First-principles data

Formula, Case, Functional, Remark, Breaking Mo-C bond distance at the TS [angstrom], "Absolute value of the transition-state imaginary frequency, frozen slab [cm^-1]", net atomic Bader charges summed over the adsorbate in the transition state [e], Zero-point vibrational energy correction to the forward reaction barrier [eV]
reaction MoH2Cp2* → MoH2(Cp)* + (Cp)* on Mo(110) precovered with 1.1 (Cp) per nm², in-plane cell area 1.75 nm², rev-vdW-DF2, "the barrier may be far too high, as the path may not begin at the reactant's lowest pose", 2.90, 128, -1.61, 0.02